Crystal  Symmetry  Case  Theory  Remark  Result
non-crystalline InGaZnO4  -  Ga atom (bonded to 4 O; 3.49 Å from the defect) at an O vacancy holding two H (charge 0; as two H on metals; the missing O was bonded to 2 Ga and 1 Zn; nearest metals Ga at 1.7 Å, Ga at 1.9 Å, Zn at 2.0 Å, Zn at 3.8 Å and In at 3.9 Å)  r²SCAN  not checked against measurements; a learned potential made the glass; with the core hole its sign may differ  Ga 1s XPS binding energy shift (initial-state approximation) referenced to the mean of all Ga sites in the defect-free film 0.18 eV; defect-induced initial-state shift in the Ga 1s binding energy of the same atom -0.01 eV
(111) orthorhombic hafnium monosilicide surface  Pnma, orthorhombic  outer planes as cut: Hf/Si/Si/Hf at depths of 0.0/0.7/1.0/1.7 Å, axes: 6.9 × 3.8 × 5.2 Å  r2SCAN+rVV10//rev-vdW-DF2  not checked against measurements  work function Φ 3.44 eV
coherent epitaxial Ti film on Pt(100)  -  -  rev-vdW-DF2  the same calculation in r2SCAN+rVV10 missed its lab check on wetting  film growth energy per atom for ML 1 with unstrained bulk metal as the reference (negative sign = wetting) -0.95 eV; energy per atom to add ML 2, referenced to strain-free bulk metal -0.28 eV; energy per atom to add ML 3, referenced to strain-free bulk metal 0.04 eV; γ(1 ML/substrate) − γ(bare substrate), with μ_metal = E_bulk -1.95 J m⁻²; energy released per atom on forming the first monolayer from free gas-phase atoms (positive if exothermic) 6.34 eV; burial energy per atom of the first monolayer, below the substrate's top layer -1.83 eV
O-doped Σ9 (221)[1-10] symmetric tilt grain boundary in fcc Cu  -  1.3 solute atoms per nm²  PBEsol  the same calculation in r2SCAN missed its lab check  E_seg at the most stable site (reference: most stable site in bulk Cu, negative = bound) -0.98 eV
clean Ru(0001) surface  -  reaction Hf(NO3)4 → HfN4O11* + O* (in which further bonds part too), 1.01 nm² cell, gas at 10 Pa  transition-state theory on optB88-vdW//r2SCAN+rVV10  r2SCAN+rVV10 missed its lab check on sticking probabilities; an upper limit; no saddle was found  log10 of the reactive sticking probability at 250 °C 0.0
o-hafnium oxide  Pca2_1, orthorhombic  Mg substitutional on Hf neighboring a C substitutional on O (MgHf–CO), in its lowest form at each charge  DD-r2SCAN  not checked against measurements  ΔV_rel (q = +1, EF = EV) 1.3 Å³; Ω_rel for q = +1 with EF at the conduction-band minimum 3.1 Å³
Al-doped rutile TiO2 with 2 Al replacing Ti and 1 O vacancy per 16 formula units  -  lowest arrangement found, (100) film at -2% biaxial strain, space group Cm, the ideal rutile cell's axes  PBEsol  not checked against measurements; the rutile cell can't hold a distortion that may lower it; undoped rutile TiO2 comes out much too soft; includes local shifts around the defects  average polar shift of Ti in the a direction 0.038 Å; site-averaged Ti polar displacement δb 0.034 Å; average polar displacement of Ti along c 0.000 Å
zinc-blende AlAs  F-43m  Ta on Al's site, neutral, 2 unpaired electrons  r²SCAN  -  Ta–As distance to the 4 nearest As neighbors 2.53 Å; Ta–As stretching force constant for the 4 nearest As neighbors 8.7 eV/Å²
wurtzite GaN with Sc on 25% of the cation sites, with the dopants filling adjacent basal planes in turn  -  stress-free, Ga36Sc12N48 cell  HSE06  not checked against measurements  open-circuit longitudinal sound velocity along the c axis 7.87 km s⁻¹
diamond cubic silicon  -  Tl substitutional (TlSi), charge -1, no free-carrier scattering, 1e20 defects/cm³  r2SCAN + T-matrix and Boltzmann transport  this method missed its lab check on dopants that give free carriers  average inverse relaxation time for phonon-defect scattering at 1 THz (mass term only) 1.5 ns⁻¹; average inverse relaxation time for phonon-defect scattering at 1.5 THz (mass term only) 14 ns⁻¹; average inverse relaxation time for phonon-defect scattering at 2 THz (mass term only) 180 ns⁻¹; average inverse relaxation time for phonon-defect scattering at 3 THz (mass term only) 140 ns⁻¹; average inverse relaxation time for phonon-defect scattering at 4 THz (mass term only) 76 ns⁻¹; average inverse relaxation time for phonon-defect scattering at 6 THz (mass term only) 75 ns⁻¹
one K adatom on free-standing monolayer 1H-MoS2 with a pore made by emptying the three S columns around one ring  -  -  rev-vdW-DF2 on r2SCAN+rVV10 geometries  the same calculation in r2SCAN+rVV10 missed its lab check  binding energy at the global-minimum site with respect to the free atom, positive if bound 3.27 eV; penetration transition-state energy vs. free atom 2.08 eV; energy relative to an adatom on the pristine sheet at its deepest site -1.65 eV; energy at the top of the pass-through path measured from the adatom state on the pristine monolayer 3.70 eV
gas-phase dissociative electron attachment e⁻ + ZrCp → Zr + Cp⁻  -  -  PBE0-D3(BJ)//ωB97X-D3(BJ)  not checked against measurements; a ground state's spin is unsure; an atom's spin-orbit lowering may be too small  thermodynamic threshold (T = 0 K) 2.71 eV